First-principles data

HSE06 predicts that the (110) face of monoclinic Ti3Al7 in C2/m, monoclinic (7.5 Å slab) (remark: doubtful: it includes the strain energy of another functional's geometry) has a surface energy of 1.85 J/m².